Relaxed structures from a DFT study of interstitial Be at the perfect basal screw dislocation in GaN (P63mc)

They can include metastable forms and reference structures, such as a clean host or a free molecule. Learned potentials proposed many of the starting structures, and made any amorphous part.

The defect in the dipole's cell (BeGa288N288, charge +2), relaxed in r2SCAN:
577
Lattice="16.6421 -15.5336 1.5917 16.5744 15.5336 -1.592 0 0 12.7345" pbc="T T T"
N 23.267 7.464 -0.737
Ga 10.381 8.043 -0.594
Ga 21.43 8.118 -0.558
N 21.412 4.922 -0.488
N 12.221 7.426 -0.459
N 21.44 10.06 -0.511
Ga 12.22 5.479 -0.419
Ga 17.725 5.522 -0.373
N 17.742 7.464 -0.434
Ga 15.9 8.09 -0.404
N 15.913 10.037 -0.382
Ga 12.237 10.639 -0.443
Ga 17.747 10.689 -0.395
N 15.9 4.86 -0.342
N 17.75 12.636 -0.307
Ga 15.916 13.266 -0.259
N 12.201 2.253 -0.208
N 17.711 2.273 -0.225
Ga 15.871 2.914 -0.197
Ga 17.719 0.328 0.022
N 15.912 -0.326 0.086
Ga 12.232 0.31 0.154
N 3.862 2.283 0.228
Ga 29.765 2.915 0.237
N 17.769 -2.905 0.299
Ga 15.922 -2.278 0.274
N 12.245 -2.921 0.37
Ga 21.49 -2.275 0.425
N 10.427 -0.326 0.361
N 26.023 2.246 0.413
Ga 10.412 -2.267 0.517
N 10.403 -5.49 0.637
Ga 7.606 2.903 0.573
N 7.609 4.853 0.634
Ga 26.051 5.525 0.605
Ga 23.323 -4.853 0.755
N 23.321 -2.869 0.838
Ga 24.234 2.94 0.809
Ga 24.201 8.111 0.838
Ga 6.703 -4.83 0.916
N 24.211 4.869 0.87
N 27.043 -5.547 1
N 6.694 -2.881 0.955
Ga 9.443 5.472 0.981
N 9.436 7.424 0.985
N 20.5 7.484 1.048
Ga 20.479 5.552 1.112
Ga 13.144 8.065 1.14
Ga 20.509 10.695 1.1
Ga 4.86 -2.259 1.175
Ga 27.068 -2.327 1.153
N 9.391 2.244 1.236
N 20.449 2.297 1.232
N 13.146 4.846 1.193
N 18.655 4.882 1.219
Ga 14.976 5.497 1.241
N 14.985 7.443 1.187
Ga 18.657 8.112 1.152
N 13.158 10.013 1.15
N 18.671 10.054 1.185
Ga 14.99 10.669 1.213
N 28.896 -2.944 1.267
N 27.159 -0.369 1.307
Ga 6.646 0.357 1.326
Ga 18.608 2.941 1.341
N 14.995 12.618 1.315
Ga 18.669 13.276 1.293
N 4.843 -0.311 1.405
N 14.961 2.261 1.411
Ga 13.124 2.901 1.374
N 32.553 -0.319 1.523
Ga 1.163 0.334 1.518
Ga 28.955 0.303 1.489
N 18.654 -0.321 1.637
Ga 20.427 0.368 1.557
Ga 14.98 0.314 1.661
N 15.017 -13.262 1.76
Ga 18.682 -12.606 1.778
N 13.167 -0.331 1.759
N 28.818 2.255 1.819
N 18.693 -10.655 1.932
Ga 15.016 -10.031 1.938
N 15.006 -2.916 1.882
Ga 13.166 -2.279 1.935
Ga 18.686 -2.278 1.883
Ga 9.443 0.316 1.945
Ga 4.794 2.932 1.859
N 13.175 -10.674 2.002
Ga 20.532 -10.018 2.018
N 15.005 -8.083 1.997
Ga 18.692 -7.441 2.019
N 18.7 -5.486 1.998
Ga 15.005 -4.866 1.984
N 20.536 -2.89 2.013
N 6.59 2.248 2.042
Ga 27.016 2.972 1.963
N 20.533 -8.066 2.115
Ga 13.167 -7.447 2.059
N 13.169 -5.501 2.064
Ga 20.537 -4.859 2.087
N 9.462 -8.072 2.218
Ga 9.474 -4.848 2.242
N 9.465 -2.902 2.151
N 26.987 4.884 2.165
Ga 6.662 5.485 2.219
Ga 24.241 -7.471 2.345
N 24.254 -5.51 2.354
N 23.193 2.31 2.45
N 23.269 7.459 2.446
N 7.634 -5.479 2.484
Ga 24.333 -2.339 2.479
Ga 7.644 -2.247 2.537
Ga 23.269 5.521 2.478
Ga 26.114 -4.936 2.58
N 10.387 4.84 2.609
Ga 10.379 8.043 2.593
Ga 21.432 8.116 2.626
N 26.135 -3.005 2.693
N 21.421 4.905 2.694
N 12.221 7.427 2.726
N 17.742 7.463 2.749
N 21.441 10.058 2.672
Ga 12.239 10.629 2.743
N 3.93 -2.892 2.766
N 7.692 -0.308 2.758
Ga 26.338 0.433 2.795
Ga 23.093 0.473 2.837
Ga 10.372 2.897 2.827
Ga 21.359 2.985 2.771
N 15.9 4.859 2.842
Ga 12.22 5.48 2.766
Ga 17.725 5.521 2.809
Ga 15.899 8.09 2.779
N 15.911 10.037 2.8
Ga 17.746 10.688 2.788
Ga 29.806 -2.287 2.889
N 17.747 12.635 2.876
Ga 15.912 13.263 2.922
N 24.634 -0.468 2.974
Ga 3.908 0.348 3.048
N 12.201 2.253 2.976
N 17.71 2.272 2.956
Ga 15.87 2.914 2.986
N 2.087 -0.311 3.079
N 29.783 -0.337 3.107
Ga 31.614 0.316 3.135
N 21.433 -0.314 3.198
Ga 17.711 0.327 3.202
N 17.759 -13.254 3.35
N 15.908 -0.328 3.269
Ga 12.233 0.31 3.338
Ga 15.928 -12.62 3.372
N 3.861 2.283 3.412
Ga 29.731 2.888 3.438
N 15.93 -10.67 3.522
Ga 17.769 -10.026 3.529
N 17.765 -2.909 3.482
Ga 15.919 -2.279 3.457
N 10.428 -0.326 3.545
N 26.037 2.267 3.549
N 21.46 -10.65 3.613
Ga 12.262 -10.026 3.616
N 17.767 -8.074 3.604
Ga 15.925 -7.45 3.591
N 15.93 -5.498 3.58
Ga 17.765 -4.864 3.577
N 12.245 -2.924 3.554
Ga 21.49 -2.301 3.606
N 12.238 -8.084 3.659
Ga 21.464 -7.451 3.724
N 21.472 -5.491 3.701
Ga 12.242 -4.869 3.662
Ga 10.413 -2.268 3.701
Ga 10.399 -7.446 3.802
N 10.402 -5.499 3.822
Ga 7.607 2.902 3.757
N 7.61 4.852 3.819
Ga 26.054 5.489 3.807
N 23.302 -8.091 3.916
Ga 23.315 -4.894 3.933
N 23.307 -2.929 4.013
Ga 24.232 2.924 3.981
Ga 24.205 8.103 4.021
Ga 6.704 -4.832 4.1
N 6.695 -2.883 4.138
N 24.201 4.849 4.05
N 27.039 -5.543 4.19
Ga 9.443 5.471 4.166
N 9.437 7.424 4.171
N 20.5 7.48 4.228
Ga 27.076 -2.367 4.314
Ga 20.479 5.547 4.289
Ga 13.144 8.065 4.326
Ga 18.657 8.111 4.334
N 13.158 10.011 4.338
Ga 20.509 10.695 4.282
Ga 4.861 -2.259 4.358
N 26.982 -0.419 4.432
N 9.391 2.243 4.42
N 20.452 2.286 4.409
N 13.147 4.846 4.377
N 18.656 4.879 4.401
Ga 14.976 5.496 4.424
N 14.985 7.443 4.371
N 18.671 10.053 4.368
Ga 14.991 10.667 4.398
N 28.898 -2.956 4.455
Be 25.338 -0.427 4.491
Ga 6.646 0.357 4.509
Ga 18.609 2.938 4.52
N 14.996 12.616 4.499
Ga 18.669 13.276 4.474
N 4.843 -0.312 4.587
N 14.963 2.261 4.595
Ga 13.125 2.901 4.558
N 32.546 -0.323 4.695
Ga 1.156 0.332 4.695
Ga 28.781 0.266 4.723
Ga 20.415 0.357 4.725
N 18.649 -0.327 4.812
Ga 14.982 0.314 4.847
N 14.993 -13.268 4.948
N 13.168 -0.332 4.944
Ga 18.68 -12.608 4.962
N 28.774 2.221 5.019
Ga 4.795 2.932 5.043
N 18.693 -10.657 5.116
Ga 15.004 -10.041 5.126
N 15.005 -2.918 5.067
Ga 13.165 -2.279 5.119
Ga 18.682 -2.284 5.064
Ga 9.443 0.316 5.129
N 13.16 -10.694 5.192
Ga 20.531 -10.021 5.204
N 15 -8.09 5.183
Ga 13.161 -7.455 5.249
Ga 18.69 -7.443 5.204
N 18.696 -5.488 5.183
Ga 15.003 -4.868 5.168
N 20.531 -2.898 5.195
N 6.59 2.247 5.226
Ga 26.946 2.823 5.209
N 20.531 -8.069 5.302
N 13.167 -5.507 5.25
Ga 20.534 -4.867 5.27
N 9.465 -2.903 5.334
N 9.462 -8.098 5.407
Ga 9.474 -4.849 5.425
N 26.958 4.795 5.371
Ga 6.662 5.486 5.403
Ga 24.244 -7.468 5.535
N 24.257 -5.503 5.548
N 23.266 7.46 5.626
N 7.636 -5.485 5.666
Ga 24.282 -2.441 5.68
Ga 7.644 -2.248 5.72
N 23.181 2.318 5.652
Ga 23.258 5.523 5.658
Ga 26.121 -4.924 5.78
N 24.502 -0.499 5.795
N 10.388 4.839 5.793
Ga 10.38 8.047 5.78
Ga 21.43 8.116 5.807
N 26.137 -2.976 5.905
N 3.929 -2.892 5.949
N 7.692 -0.309 5.941
N 21.412 4.908 5.876
Ga 12.22 5.48 5.95
N 12.22 7.427 5.911
N 17.743 7.461 5.932
N 21.44 10.058 5.854
Ga 12.237 10.637 5.93
Ga 22.987 0.48 5.987
Ga 10.373 2.896 6.011
Ga 21.343 2.992 5.957
N 15.902 4.858 6.025
Ga 17.727 5.519 5.992
Ga 15.9 8.09 5.963
N 15.913 10.036 5.984
Ga 17.747 10.688 5.971
Ga 29.805 -2.295 6.077
N 17.715 2.271 6.14
N 17.749 12.635 6.058
Ga 15.914 13.266 6.104
Ga 3.907 0.348 6.229
N 12.202 2.253 6.16
Ga 15.873 2.913 6.17
N 2.086 -0.31 6.256
N 29.779 -0.344 6.263
Ga 31.61 0.316 6.295
N 21.375 -0.325 6.391
Ga 17.721 0.327 6.39
N 17.754 -13.255 6.532
N 15.914 -0.327 6.453
Ga 12.233 0.31 6.521
Ga 15.923 -12.622 6.55
Ga 15.919 -2.279 6.641
N 3.861 2.282 6.595
Ga 29.729 2.899 6.605
N 15.929 -10.673 6.704
Ga 17.767 -10.026 6.712
N 12.244 -2.924 6.738
N 17.765 -2.907 6.668
N 10.428 -0.326 6.729
N 21.461 -10.65 6.797
Ga 12.227 -10.058 6.802
N 12.225 -8.105 6.843
N 17.766 -8.075 6.789
Ga 15.924 -7.451 6.773
N 15.93 -5.499 6.763
Ga 12.241 -4.868 6.844
Ga 17.765 -4.863 6.763
Ga 21.468 -2.303 6.795
Ga 21.462 -7.45 6.909
N 21.468 -5.489 6.888
Ga 10.412 -2.268 6.884
N 25.936 2.245 6.866
Ga 7.607 2.903 6.941
Ga 10.395 -7.446 6.984
N 10.401 -5.5 7.005
Ga 25.707 0.316 7.004
N 7.61 4.853 7.002
Ga 26.043 5.497 6.981
N 23.302 -8.09 7.102
Ga 23.309 -4.896 7.134
N 23.283 -2.927 7.217
Ga 24.164 2.97 7.219
N 24.183 4.884 7.24
Ga 24.201 8.103 7.205
Ga 6.704 -4.834 7.282
N 6.695 -2.885 7.321
Ga 9.444 5.472 7.349
N 27.04 -5.539 7.381
N 9.437 7.423 7.355
N 20.5 7.483 7.412
Ga 4.861 -2.26 7.54
Ga 20.478 5.551 7.477
Ga 13.145 8.067 7.51
Ga 18.658 8.111 7.517
N 13.161 10.013 7.521
Ga 20.509 10.696 7.465
N 28.898 -2.95 7.644
Ga 27.081 -2.313 7.558
N 9.392 2.243 7.604
N 20.456 2.295 7.602
N 13.147 4.846 7.56
N 18.655 4.88 7.585
Ga 14.977 5.496 7.608
N 14.986 7.443 7.554
N 18.672 10.054 7.551
Ga 14.993 10.669 7.581
Ga 6.646 0.357 7.691
Ga 13.126 2.901 7.741
Ga 18.611 2.939 7.707
N 15.003 12.617 7.682
Ga 18.671 13.276 7.657
N 4.843 -0.312 7.768
N 14.963 2.261 7.778
N 27.159 -0.387 7.934
N 32.548 -0.318 7.864
Ga 1.159 0.334 7.871
Ga 28.912 0.318 7.895
Ga 20.428 0.368 7.937
N 18.655 -0.32 8.006
Ga 14.982 0.314 8.029
N 14.988 -13.268 8.126
Ga 18.68 -12.607 8.142
N 13.168 -0.331 8.126
N 28.799 2.266 8.2
Ga 4.795 2.933 8.225
N 18.694 -10.656 8.298
Ga 15.003 -10.037 8.304
N 15.005 -2.918 8.25
Ga 13.165 -2.279 8.302
Ga 18.68 -2.277 8.253
Ga 9.443 0.316 8.312
N 13.162 -10.687 8.369
Ga 20.532 -10.018 8.388
N 14.999 -8.087 8.365
Ga 13.159 -7.457 8.425
Ga 18.691 -7.441 8.387
N 13.166 -5.509 8.43
N 18.697 -5.486 8.367
Ga 15.002 -4.868 8.351
N 20.527 -2.888 8.388
N 6.59 2.247 8.408
Ga 26.976 2.917 8.399
N 20.532 -8.065 8.488
Ga 20.534 -4.858 8.459
N 9.464 -2.904 8.517
N 26.971 4.853 8.549
N 9.459 -8.092 8.588
Ga 9.473 -4.849 8.608
Ga 6.662 5.487 8.587
Ga 24.245 -7.467 8.721
N 24.26 -5.508 8.73
N 24.59 -0.353 8.698
N 7.635 -5.485 8.85
Ga 24.329 -2.289 8.804
N 23.266 7.468 8.816
Ga 7.643 -2.248 8.903
N 23.17 2.35 8.869
Ga 23.257 5.532 8.859
Ga 26.112 -4.908 8.963
N 10.388 4.84 8.977
Ga 10.38 8.05 8.961
Ga 21.429 8.12 8.992
N 21.439 10.061 9.039
N 26.126 -2.967 9.099
N 3.931 -2.892 9.132
N 7.692 -0.308 9.124
N 21.409 4.918 9.065
Ga 12.22 5.481 9.133
N 12.22 7.429 9.094
N 17.743 7.463 9.116
Ga 15.901 8.09 9.146
Ga 12.238 10.64 9.11
Ga 23.081 0.497 9.227
Ga 10.373 2.897 9.194
Ga 21.345 2.999 9.158
N 15.901 4.86 9.209
Ga 17.725 5.521 9.176
N 15.915 10.036 9.167
Ga 17.749 10.689 9.154
N 17.754 12.635 9.242
Ga 29.815 -2.282 9.259
N 12.202 2.253 9.343
N 17.712 2.274 9.324
Ga 15.921 13.265 9.288
N 2.089 -0.309 9.435
Ga 3.91 0.348 9.41
Ga 15.871 2.914 9.353
N 29.84 -0.331 9.458
Ga 31.652 0.323 9.487
N 15.91 -0.327 9.636
N 21.427 -0.3 9.581
Ga 17.715 0.329 9.574
Ga 26.174 0.289 9.61
N 17.756 -13.254 9.712
Ga 15.926 -12.618 9.726
Ga 12.233 0.31 9.704
Ga 15.919 -2.278 9.826
N 3.862 2.283 9.777
Ga 29.754 2.914 9.79
N 15.93 -10.668 9.882
Ga 17.768 -10.023 9.894
N 15.93 -5.497 9.946
Ga 17.766 -4.861 9.946
N 12.245 -2.923 9.921
N 17.765 -2.906 9.853
N 10.428 -0.326 9.912
N 21.461 -10.65 9.98
Ga 12.244 -10.038 9.982
N 12.231 -8.091 10.027
N 17.767 -8.072 9.972
Ga 15.925 -7.448 9.955
Ga 12.242 -4.868 10.026
Ga 21.494 -2.282 9.973
N 26.015 2.24 9.998
Ga 21.47 -7.437 10.092
N 21.483 -5.473 10.069
Ga 10.413 -2.268 10.067
Ga 7.606 2.902 10.124
Ga 10.396 -7.443 10.164
N 10.401 -5.497 10.187
N 7.61 4.851 10.185
Ga 26.05 5.516 10.168
N 23.302 -8.09 10.285
Ga 23.326 -4.846 10.296
N 23.324 -2.865 10.353
Ga 24.221 2.944 10.393
N 24.206 4.873 10.424
Ga 24.202 8.111 10.391
Ga 6.703 -4.832 10.466
N 6.694 -2.883 10.505
Ga 9.441 5.474 10.531
N 9.433 7.427 10.535
N 27.041 -5.536 10.559
N 20.498 7.488 10.598
Ga 4.86 -2.259 10.725
Ga 27.075 -2.324 10.737
N 13.147 4.846 10.743
Ga 20.475 5.557 10.663
N 14.986 7.444 10.738
Ga 13.145 8.068 10.692
Ga 18.656 8.113 10.702
N 13.161 10.015 10.703
N 18.671 10.055 10.736
Ga 20.509 10.696 10.65
N 28.901 -2.945 10.822
N 9.391 2.243 10.787
N 20.446 2.297 10.788
N 18.653 4.883 10.77
Ga 14.976 5.497 10.791
Ga 14.995 10.667 10.764
Ga 18.67 13.276 10.844
Ga 6.644 0.357 10.876
Ga 13.125 2.901 10.925
Ga 18.606 2.942 10.893
N 15.008 12.615 10.865
N 27.16 -0.384 11.041
N 4.841 -0.311 10.953
N 14.963 2.261 10.962
N 32.573 -0.319 11.056
Ga 1.176 0.336 11.059
Ga 28.943 0.309 11.075
Ga 20.423 0.368 11.11
N 18.652 -0.321 11.183
Ga 14.982 0.315 11.214
N 15.009 -13.261 11.311
Ga 18.683 -12.605 11.324
N 13.168 -0.33 11.31
N 15.005 -2.916 11.434
Ga 18.689 -2.277 11.433
N 28.825 2.26 11.38
Ga 4.794 2.933 11.409
N 18.695 -10.653 11.48
Ga 15.011 -10.031 11.487
N 15.003 -8.082 11.548
N 18.703 -5.482 11.549
Ga 15.004 -4.866 11.534
Ga 13.165 -2.278 11.486
Ga 9.442 0.316 11.496
N 13.17 -10.674 11.553
Ga 20.533 -10.014 11.569
Ga 13.164 -7.45 11.609
Ga 18.694 -7.438 11.569
N 13.168 -5.503 11.614
Ga 20.542 -4.853 11.639
N 20.543 -2.885 11.565
N 6.589 2.247 11.592
Ga 27.004 2.918 11.553
N 20.535 -8.061 11.668
N 9.464 -2.901 11.7
N 26.982 4.857 11.726
N 9.461 -8.077 11.773
Ga 9.473 -4.846 11.791
Ga 6.661 5.487 11.767
Ga 24.24 -7.455 11.899
N 24.252 -5.489 11.907
N 7.635 -5.478 12.035
Ga 24.317 -2.301 12.004
N 23.175 2.36 12.029
Ga 23.264 5.525 12.035
Ga 26.112 -4.912 12.141
Ga 7.643 -2.247 12.087
N 24.507 -0.422 12.06
N 10.387 4.841 12.159
N 26.125 -2.976 12.273
N 3.931 -2.891 12.317
N 7.691 -0.308 12.308
Ga 21.348 3.005 12.331
Ga 29.821 -2.292 12.438
Ga 23.036 0.511 12.379
Ga 10.372 2.897 12.377
N 2.088 -0.309 12.63
N 29.863 -0.341 12.632
Ga 3.909 0.349 12.599
Ga 26.156 0.309 12.576
Ga 31.669 0.323 12.67
N 21.391 -0.3 12.756
N 17.766 -13.252 12.897
Ga 15.937 -12.613 12.913
N 15.935 -10.665 13.067
Ga 17.773 -10.022 13.077
Ga 15.928 -7.446 13.139
N 15.933 -5.495 13.129
Ga 17.768 -4.86 13.128
N 21.46 -10.65 13.162
Ga 12.252 -10.029 13.165
N 12.235 -8.084 13.21
N 17.77 -8.071 13.154
Ga 12.243 -4.864 13.211
Ga 10.4 -7.434 13.348
Ga 21.469 -7.439 13.275
N 21.482 -5.475 13.253
N 23.302 -8.09 13.464
